Q: What does r2SCAN+rVV10 give for a shorted metal-ferroelectric-metal structure of Pca2_1 Hf0.5Zr0.5O2(001) with Mo(110) as top and bottom electrodes (8 cation planes thick, ordered alloy, bcc Mo strained to fit the film, abrupt single-domain model, polarization counted from cubic fluorite, with 1 O added for each outermost cation at its top interface, polarized away from the top interface) (remark: not checked against measurements)?
A: The zero-field out-of-plane polarisation of the structure at the film centre, referenced to the cubic fluorite phase is 50.4 μC/cm2, the dielectric displacement at the film centre is 48.9 μC/cm2, the out-of-plane strain εzz in the middle of the film (vs. bulk at the same in-plane lattice constants) is 0.1 % and the average out-of-plane polar cation–anion displacement in the bulk is 0.29 Å.

Q: What does DD-RSH-CAM give for B at the O position (BO) in Dy2O3 in Ia-3, no. 206 (remark: an unsure finite-size correction)?
A: The emission FWHM at 300 K for electron capture in charge state +5 is 0.61 eV.

Task: estimate the RPBE//rev-vdW-DF2 result for PH3 adsorbed on Al/Co-terminated CoAl(110) (remark: the same calculation in rev-vdW-DF2 missed its lab check).
Answer: Ead (negative = bound) -1.16 eV

Task: estimate the transition-state theory on r2SCAN+rVV10 result for the etch step CH3Cl(g) → CH3 (on 1 O and 1 Sr) + Cl (on 2 Sr) (CH3Cl breaking its C-Cl bond) on tetragonal SrTiO3(001) exposing a bare SrO surface plane (cell area 1.21 nm²) (remark: not checked against measurements).
Answer: log10 r (r in s⁻¹ per free site) from the gas phase at 1 Torr, 25 °C -8.8, log10 r (r in s⁻¹ per free site) from the gas phase at 1 Torr, 250 °C -4.1, log10 r (r in s⁻¹ per free site) from the gas phase at 1 Torr, 600 °C -1.4, lg(k/s⁻¹) at 25 °C, reactant already adsorbed -5.6, lg(k/s⁻¹) at 250 °C, reactant already adsorbed 2.0 and lg(k/s⁻¹) at 600 °C, reactant already adsorbed 6.1

Q: What does r2SCAN+rVV10 give for the etch step (*N)2(*NH)Si(NH2) + HF(g) + HF(g) → (*N)(*NH)SiF(NH2) + *NH + HF(g) (HF breaking the Si-N back bond (to *N), with a second HF as the proton's relay) on amorphous Si3N4 surface terminated with 4.3 NH2 and 4.3 NH per nm² (Si center with Si-N distances of 1.71, 1.71, 1.81 and 1.85 Å before reaction, 1.81 Å bond cleaved, 1.16 nm² simulation cell) (remark: one patch of a glass that a learned potential made; one site of one small amorphous model; the surface is metastable, as it has a lower form)?
A: The ZPE correction to the transition-state energy relative to the separated reactants is 0.24 eV.

Task: estimate the HSE06 ΔSCF on r2SCAN+rVV10 geometries result for a C atom (in C3H9O3Si; bonded to 3 H and Si; one of 2 alike) of the adsorbed product of the step O-SiMe3* + O3 → O-SiMe2(OOOMe)* (earlier: SiMe3(NMe2) binds at O-H and loses NMe2 as HNMe2) on α-cristobalite SiO2(101) with 4.9 single silanols per nm² (coverage 0.61 per nm²) (remark: its lab check passed, but had no case like this; the product may have lower forms).
Answer: C 1s core-level binding energy (CLBE, from the surface's pre-adsorption vacuum level, aligned to one measured peak) 289.90 eV

Task: estimate the DFT-PBEsol result for lithium- and aluminum-codoped wurtzite ZnO, with 25% and 25% of cation sites occupied, respectively (fully relaxed, single Zn24Li12Al12O48 SQS, single domain) (remark: not checked against measurements).
Answer: e33 piezoelectric coefficient 1.29 C/m², e31 piezoelectric coefficient -0.51 C/m², e15 piezoelectric coefficient -0.48 C/m² and piezoelectric modulus e31,f of a laterally clamped film -1.08 C/m²

Q: What does PBEsol at r2SCAN's lattice give for Si at the In position next to a P antisite on the In site (SiIn–PIn) in zinc-blende InP (charge +1, Cs symmetry, local vibrational mode: the 2nd highest of 10 found about its light atoms) (remark: the defect has a further local mode, which wasn't calculated; further local modes may be missing)?
A: The harmonic vibrational frequency (64-site supercell, single k-point) is 409 1/cm.

Q: What does optB88-vdW//rev-vdW-DF2 give for the reaction Rh(Me-amd)(CO)2* → Rh(CO)2* + Me-amd* on Rh(111) (Me-amd: N,N'-dimethylacetamidinate) (remark: the same calculation in rev-vdW-DF2 missed its lab check)?
A: The reaction barrier measured from the adsorbed reactant is 0.26 eV and the apparent activation energy relative to the gas-phase reactant is -3.25 eV.

Task: estimate the RPBE//rev-vdW-DF2 result for CCHCO adsorbed on Mo(110) (remark: the same calculation in rev-vdW-DF2 missed its lab check).
Answer: E_f [CH4(g)/H2O(g)/H2(g) reference] 3.73 eV

Q: What does r2SCAN+rVV10 give for the reaction GeH3CH3(g) → GeH2CH3* + H* (dissociative adsorption) at neighbouring atoms of two dimers in one row (bare Si and bare Si) on clean Si(001)-2×1 (2.36 nm² cell) (remark: not checked against measurements; other bonds change too; the product isn't quite the equation's)?
A: The ΔE_rxn from the separated reactants to the product is -2.05 eV.

Task: estimate the transition-state theory on PBE0-D3(BJ) result for the gas-phase reaction Ru(MeCp)(dmpd) + H2 → Ru(dmpd)H + MeCpH (dmpd: 2,4-dimethylpentadienyl) (remark: not checked against measurements; the saddle lies below the separated products; oxidative addition wasn't searched).
Answer: log10 of the effective first-order rate constant in s⁻¹ for 100 Pa of coreactant at 200 °C -20.9, log10 of the effective first-order rate constant in s⁻¹ for 100 Pa of coreactant at 300 °C -15.4 and log10 of the effective first-order rate constant in s⁻¹ for 100 Pa of coreactant at 400 °C -11.6

Q: What does r2SCAN+rVV10 give for one CO2 molecule in amorphous Si4O5N2 (at one cell's lowest site, centred 2.58 Å from the nearest atom of the undisturbed glass, closest contact C to O 2.68 Å, at rest) (remark: a learned potential made the glass; for the intact gas, which may also react with the glass)?
A: The q_Bader(molecule) is -0.03 e, the longest intramolecular bond length is 1.169 Å, the Δr_max of the host atoms is 0.10 Å and the strain energy stored in the glass is 0.04 eV.

Task: estimate the r2SCAN+rVV10 result for the reaction Si-Si + NH3 → Si-NH2 + H-Si of one molecule with one Si-Si bond in hydrogenated amorphous silicon carbide (SiC:H) with 42% H (modelled as Si40C44H60) (at one 2.39 Å bond picked for a low transition state, with the attacked Si bonded to 2 C and 2 Si, and the leaving Si to 1 H, 2 C and 1 Si at angles of 98°, 116° and 116° to the bond) (remark: barely checked against measurements; the glass is a bond-switching model; probably about 0.2 eV too low, to judge by coupled cluster on molecules).
Answer: energy of the transition state with respect to the separated reactants (free molecule and glass) 1.43 eV and activation barrier ΔE‡ referenced to the molecule's most stable precursor state at the bond 1.45 eV

Task: estimate the DFT-r2SCAN result for regular Ga-O bond near the a-Al2O3/a-InGaZnO4 interface (1.1 Å into the amorphous InGaZnO4 from interface 2, total charge 0, reaction: Ga-O + H2 → Ga-H + H-O) (remark: one path at one site in one model; may include a change elsewhere in the stack; the bonds that change differ from those named; not checked against measurements).
Answer: energy of the reaction-path starting point relative to the neutral site and H2 at infinite separation 1.31 eV, transition-state energy, ETS, with the bare neutral site and H2 in the gas phase as the energy zero 1.92 eV and energy change from the isolated neutral site and gaseous H2 to the final state 1.80 eV

Q: What does PBE0-D3(BJ)//ωB97X-D3(BJ) give for the gas-phase reaction CoCp(CO) + C6H5OH → CoH(OC6H5)Cp(CO) (second reactant: a molecular model of a phenolic hydroxyl; surface modeled: an oxidised carbon mask, or a resist) (remark: not checked against measurements)?
A: The ΔH‡(298 K) relative to separated reactants on the triplet surface is 119.0 kJ mol⁻¹.

Task: estimate the rev-vdW-DF2 result for the decomposition of surface-bound CH3C(C)C(CH)(CH3)O to surface-bound CH3C(C)C(C)(CH3)O and hydrogen adatom on Ru(0001).
Answer: C-H separation at the saddle point for the dissociating bond 1.56 Å, ν‡ (magnitude of the imaginary frequency, fixed slab) 809 1/cm, net charge on the adsorbate at the saddle point (Bader partitioning) -1.31 e and ΔE_ZPE‡ for the forward reaction -0.11 eV

Task: estimate the r2SCAN+rVV10 result for a 5-layer stack of WSe2 in AbA CaC BcB CbC BaB stacking (sites labeled bottom to top, uppercase for anions and lowercase for cations) (remark: not checked against measurements).
Answer: site-averaged electrostatic potential difference φ_2 − φ_1 (layers indexed bottom to top) 54.6 mV, areal density of electrons transferred upward from layer 1 to layer 2 -1.49 ×10¹² cm⁻², site-averaged electrostatic potential difference φ_3 − φ_2 (layers indexed bottom to top) 48.4 mV, areal density of electrons transferred upward from layer 2 to layer 3 -1.45 ×10¹² cm⁻², site-averaged electrostatic potential difference φ_4 − φ_3 (layers indexed bottom to top) -0.2 mV and areal density of electrons transferred upward from layer 3 to layer 4 0.01 ×10¹² cm⁻²

Task: estimate the DFT-r2SCAN result for wurtzite Al0.67Sc0.33N with La on 4.17% of the cation sites (stress-free, one quasi-random Al30Sc16La2N48 cell) (remark: the same calculation in HSE06 missed its lab check).
Answer: calculated E_gap (counting any defect levels) 3.26 eV

Q: What does scalar-relativistic r2SCAN give for a two-atom system of uncharged Tc and Ag in free space (lowest unrestricted SCF solution located)?
A: The difference between the numbers of majority- and minority-spin electrons at 2.4 Å is 4.

Q: What does optB88-vdW//PBE0-D3(BJ) give for the gas-phase reaction Mo(PhEt)2 → Mo(PhEt) + PhEt (PhEt: ethylbenzene) (remark: not checked against measurements)?
A: The molar reaction enthalpy at 298 K is 349.9 kJ mol⁻¹.

Task: estimate the DFT-r2SCAN result for Sb-doped Ge (Fd-3m, 3.4×10²⁰ cm⁻³, 0.781 at.% substitutional Sb) (neutral dopants in a periodic supercell, undoped r2SCAN lattice parameters, without SOC, CBM taken at L) (remark: not checked against measurements).
Answer: free-electron-to-donor ratio n/ND 1

Q: What does DFT-r2SCAN give for an In atom (with a share of the trapped electrons; neighbours O at 2.10, 2.14, 2.16 and 2.55 Å; nearest metal Ga at 2.70 Å; 3.01 Å from the defect) at interstitial H (charge -1; as a hydroxyl; nearest metals Zn at 2.4 Å, Zn at 2.4 Å, Ga at 2.7 Å, In at 3.0 Å and Zn at 3.4 Å) in low-density a-InGaZnO4 (ρ = 5.24 g/cm³) (remark: such values missed their lab check, which had only other elements; a learned potential made the glass; metals trap two of the electrons, and in HSE06 such forms are almost never as stable as charge +1; includes a lasting rearrangement of the glass)?
A: The ¹¹⁵In nuclear quadrupole coupling constant (C_Q) is -307 MHz and the electric field gradient asymmetry parameter is 0.23.

Q: What does DFT-r2SCAN give for N at the P position (NP) in B3 AlP (neutral charge state)?
A: The isotropic on-site force constant of N is 12.4 eV/Å².